{"compound": "FrKAgAuTe2", "space_group": "#164", "system": "2 + 2 superlattice", "method": "HSE", "calculated band gap [eV]": 0.2}
{"compound": "Sb2S2Te", "system": "2D sheet, two layers, turned 180°, S over S", "method": "HSE06+D3", "lattice constant a [Å]": 3.992, "mean distance to the nearest neighbour [Å]": 2.754, "height between the outermost atoms [Å]": 17.46, "spacing of the two layers' centres [Å]": 10.59}
{"compound": "SrMg2Au", "space_group": "#63", "method": "GGA-PBEsol", "energy of formation [eV per atom]": -0.5}
{"compound": "InP", "space_group": "#136", "experimental value": "InP (zincblende, F-43m): electron mass 0.08 m_e (298 K)", "method": "HSE", "mean electron mass [electron masses]": 0.09}